Task: estimate the PBEsol result for Mn3AuN [P-4m2] (+3% biaxial strain parallel to (110), zero out-of-plane strain).
Answer: density of states within about 0.4 eV of the Fermi level 0.907 states/eV per atom, largest spin moment on one atom 3.128 μB, energy relative to the unstrained cell 19.10 meV/atom and mean in-plane stress, positive in tension 8.631 GPa

Q: What does SCAN give for Au3InSb2 [Cmcm]?
A: The density of states within about 0.4 eV of the Fermi level is 0.345 states/eV per atom.

Q: What does PBEsol give for Fe2Mo [P63/mmc] (remark: doubtful)?
A: The density of states within about 0.4 eV of the Fermi level is 1.229 states/eV per atom, the spin polarisation near the Fermi level is 9.72 % and the largest spin moment on one atom is 1.018 μB.

Task: estimate the PBEsol+SOC result for Ce2PdIn8 [P4/mmm] (+3% uniaxial deformation along [100]).
Answer: density of states within about 0.4 eV of the Fermi level 1.536 states/eV per atom, largest spin moment on one atom 0.487 μB and largest orbital moment on one atom, in size 0.386 μB

Task: estimate the PBEsol result for Sr2Mg2SiSn [P21/m] (on the lattice of Sr2Mg2SiGe).
Answer: density of states within about 0.4 eV of the Fermi level 0.235 states/eV per atom

Q: What does PBEsol give for HfCoSi [Pnma] ((010) biaxial strain, ε = +1%)?
A: The density of states within about 0.4 eV of the Fermi level is 0.685 states/eV per atom, the energy relative to the unstrained cell is 2.664 meV/atom and the mean in-plane stress, positive in tension is 3.072 GPa.

Q: What does MS1 give for CrTa4NbB6 [P2/m] (cell parameters taken from CrTa4NbC6)?
A: The density of states within about 0.4 eV of the Fermi level is 0.251 states/eV per atom.

Q: What does LDA give for TaCoSi [P42/mmc]?
A: The density of states within about 0.4 eV of the Fermi level is 0.673 states/eV per atom.

Q: What does r²SCAN give for Co6HfTaTiSi6 [Fmm2] (at 10 GPa)?
A: The density of states within about 0.4 eV of the Fermi level is 0.444 states/eV per atom.

Q: What does SG4 give for CaCu2O3 [Pmmn] (+3% uniaxial deformation along [100])?
A: The density of states within about 0.4 eV of the Fermi level is 0.296 states/eV per atom, the energy relative to the unstrained cell is 4.693 meV/atom and the uniaxial stress, positive in tension is 4.220 GPa.

Task: estimate the LDA result for Ti8Ir3Ag [P4/mmm] (cell parameters taken from Ti8Co3Ag).
Answer: density of states within about 0.4 eV of the Fermi level 0.496 states/eV per atom

Task: estimate the PBEsol result for La4BiS7 [P-4m2] (at a pressure of 1 GPa).
Answer: density of states within about 0.4 eV of the Fermi level 0.218 states/eV per atom